Q: What does HSE06 give for the (001) surface plane of CrAg8 (space group I4/mmm) (film thickness 8.1 Å)?
A: The total magnetic moment per atom is 0.5 Bohr magnetons per atom.

Task: estimate the r²SCAN+SOC result for KSmF4 (space group Pnma).
Answer: total magnetic moment per atom 0.8 Bohr magnetons per atom

Task: estimate the r2SCAN result for a (001) film of CoRh2Te4 (about 12 Å thick (on the ordered crystal's own axes)).
Answer: total magnetic moment per atom 0.2 Bohr magnetons per atom

Task: estimate the optPBE-vdW result for TiBr2Cl (space group Ama2).
Answer: total magnetic moment per atom 0.0 Bohr magnetons per atom

Task: estimate the PBEsol result for a (010) film of RbCo3O6 (about 13 Å thick (on the ordered crystal's own axes), with Ir for the outermost Co) (remark: doubtful).
Answer: total magnetic moment per atom 0.2 Bohr magnetons per atom

Task: estimate the AM05 result for the (110) surface plane of HfCoNiIn (space group F-43m) (film thickness 8.7 Å).
Answer: total magnetic moment per atom 0.0 Bohr magnetons per atom

Task: estimate the PBEsol result for the (11-20) surface plane of MnRhAs (space group P63mc) (film thickness 6.0 Å).
Answer: total magnetic moment per atom 1.3 Bohr magnetons per atom

Q: What does HSE06 give for the (100) surface plane of Mg4MnSTe4 (space group I-4) (film thickness 4.9 Å)?
A: The total magnetic moment per atom is 0.5 Bohr magnetons per atom.